Within DFT (PBEsol), AlMn in P4/mmm (+1.2% biaxial strain in the (001) plane) (remark: not the ground state) is found to have a cell volume per atom of 12.5 Å3/atom.
Within DFT-LDA, Cu<sub>2</sub>HgGeSeS<sub>2</sub>Te in Cm is found to have a density of electronic states g(E) within roughly 0.2 eV on either side of the Fermi level of 0.087 states/eV per atom.